Compound & Space group & System & Functional & Remark & Result \\
\hline
Zr4Co7Ge6 & Im-3m & Fe substituting for Ge, 1 in 12 & DFT (r2SCAN) & - & substitution energy 1.66 eV \\
Cu$_{3}$RhMg$_{4}$ & P4/mmm, no. 123 & - & DFT (r2SCAN) & - & lattice constant a 4.402 Å; lattice constant c 6.208 Å \\
Al$_{3}$Y$_{2}$Si$_{2}$(001) surface & C2/m, no. 12 & 19.3 Å film & hybrid DFT (HSE06) & - & calculated band gap 0.00 eV \\
Al$_{2}$Ga$_{2}$NP$_{3}$ & P3m1, no. 156 & C at the P position (C$_{\mathrm{P}}$) (next to 1 Al and 3 Ga), 16.7% C & HISS & - & calculated widest gap near the Fermi level 0.233 eV; calculated gap between filled and empty levels 0.000 eV \\
ScCo2 & P63/mmc & (10-10) surface, 8.2 Å film & r2SCAN+rVV10 & - & work function 3.50 eV \\
Al$_{5}$Ag & P3m1, no. 156 & Cu at the Ag position (Cu$_{\mathrm{Ag}}$) (site 2 of 2), 1 in 8 & DFT (r2SCAN) & - & substitution energy -0.07 eV \\
Sc$_{4}$Sb$_{2}$PS & P2/m, no. 10 & - & r2SCAN+SOC & - & density of states within about 0.4 eV of the Fermi level 0.340 states/eV per atom \\
CuAg$_{3}$(110) surface & P4/mmm, no. 123 & 4.0 Å film & DFT (r2SCAN) & doubtful & work function 4.45 eV \\
Al$_{3}$Co$_{3}$Cu$_{2}$Ta & Amm2, no. 38 & - & revTPSS & - & density of states within about 0.4 eV of the Fermi level 0.630 states/eV per atom \\
B1 indium mononitride & - & Cd at the In position (Cd$_{\mathrm{In}}$), 1 in 16 & r2SCAN-L & doubtful: it includes the strain energy of another functional's geometry & substitution energy 1.39 eV \\
BaBS$_{3}$ & P1, no. 1 & neutral S vacancy (V$_{\mathrm{S}}$) (site 1 of 6), 30-atom cell, from the pure elements & DFT-PBEsol & - & formation energy 2.12 eV \\
Sn$_{2}$Zn$_{3}$Pt$_{2}$ & P6$_{3}$/mmc, no. 194 & neutral Pt vacancy (V$_{\mathrm{Pt}}$) (11-fold site), 42-atom cell, from the pure elements & DFT-PBEsol & - & formation energy 2.03 eV \\
SnPb$_{4}$S$_{4}$Te(11-20) surface & R3m, no. 160 & 4.2 Å film & HSE03 & - & calculated band gap 1.75 eV \\
PbBa$_{2}$B$_{6}$O$_{12}$ & R-3, no. 148 & Rb at the Ba position (Rb$_{\mathrm{Ba}}$), 1 in 4 & DFT (r2SCAN) & - & lattice constant a 7.259 Å; lattice constant c 18.25 Å; mean distance from the doped site to its 6 nearest neighbours 2.986 Å; change in volume per atom -1.450 % \\
V$_{6}$HfGe$_{6}$ & P6/mmm, no. 191 & - & r2SCAN+SOC & doubtful: it includes the strain energy of another functional's geometry & formation energy -0.46 eV/atom \\
Au$_{6}$Pd$_{2}$Ta & C2/m, no. 12 & - & MACE-MPA-0 (machine-learned potential) & - & shear modulus (Hill average) 37.45 GPa; Young's modulus (Hill average) 103.7 GPa; Poisson's ratio (Hill average) 0.384; longitudinal speed of sound in a polycrystal 3.436 km/s; transverse speed of sound in a polycrystal 1.491 km/s; elastic Debye temperature 194.0 K \\
Ga$_{2}$Mg$_{3}$Ba & C2/m, no. 12 & - & DFT-PBEsol & - & volume 24.9 Å³/atom \\
Sn$_{3}$Co$_{2}$La$_{9}$ & P-3m1, no. 164 & neutral Co vacancy (V$_{\mathrm{Co}}$), 28-atom cell & DFT (r2SCAN) & - & mean outward shift of the defect site's first shell of neighbours -0.049 Å; largest shift of a host atom 0.116 Å \\
delafossite copper indium oxide & R-3m, no. 166 & Ni at the In position (Ni$_{\mathrm{In}}$), 1 in 7 & DFT (r2SCAN) & - & substitution energy 1.91 eV \\
Th$_{4}$PNAs$_{2}$O$_{2}$ & Pm, no. 6 & - & DFT-PBEsol & doubtful: the cell and its end members may not have kept one structure & energy of mixing from Th2NAsO and Th2PAsO in the P2/m structure 68.17 meV/atom \\
Cu$_{7}$Rh$_{3}$(110) surface & C2/m, no. 12 & 10.5 Å film & hybrid DFT (HSE06) & - & density of states within about 0.2 eV of the Fermi level 0.490 states/eV per atom \\
Al$_{5}$GaN$_{6}$ & P3m1, no. 156 & neutral N vacancy (V$_{\mathrm{N}}$) (site 6 of 6), 48-atom cell & DFT (r2SCAN) & - & mean outward shift of the defect site's first shell of neighbours -0.038 Å; largest shift of a host atom 0.086 Å \\
ZnNi$_{4}$O$_{8}$ & R-3m, no. 166 & Ir at the Ni position (Ir$_{\mathrm{Ni}}$) (site 1 of 2), 1 in 8 & r2SCAN-L & not the ground state; doubtful: the cells may differ in a second way, such as a distortion that only some of them made, so their differences needn't come from the stated change & density of states within about 0.4 eV of the Fermi level 0.340 states/eV per atom; spin polarisation near the Fermi level 28.37 % \\
Cd$_{7}$S$_{6}$Se & R3m, no. 160 & neutral S vacancy (V$_{\mathrm{S}}$) (site 4 of 6), 42-atom cell, from the pure elements & r2SCAN+D3(BJ)-ATM & doubtful: it includes the strain energy of another functional's geometry & formation energy 3.29 eV \\
Ni$_{3}$CoNb$_{2}$ & P6$_{3}$/mmc, no. 194 & - & HISS & - & net magnetic moment 0.83 μB/atom \\
CaFeNiSi2 & I-4m2 & neutral Si-on-Fe antisite, 45-atom cell & DFT (r2SCAN) & - & density of states within about 0.4 eV of the Fermi level 0.491 states/eV per atom \\
Pt$_{2}$SSe$_{2}$Te & P2$_{1}$, no. 4 & - & r2SCAN+rVV10 & - & volume 23.8 Å³/atom \\
D019 GaFe$_{3}$(10-10) surface & - & 8.8 Å film & HSEsol & doubtful: it includes the strain energy of another functional's geometry & surface energy 1.76 J/m2 \\
Ga$_{4}$Te$_{2}$SeS & Pm, no. 6 & - & DFT (LDA) & - & formation energy -0.44 eV/atom \\
YMg$_{2}$As$_{2}$(0001) surface & P-3m1, no. 164 & 13.7 Å film & r2SCAN+D3(BJ)+SOC & doubtful: it includes the strain energy of another functional's geometry & surface energy 0.89 J/m2 \\
uranium trisilicide(111) surface & Pm-3m, no. 221 & 11.5 Å film & HSEsol & - & density of states within about 0.2 eV of the Fermi level 0.580 states/eV per atom \\
MoTi$_{2}$C$_{2}$Si & P-6m2, no. 187 & neutral Ti vacancy (V$_{\mathrm{Ti}}$) (3-fold site), 48-atom cell, from the pure elements & DFT-PBEsol & - & formation energy 5.45 eV \\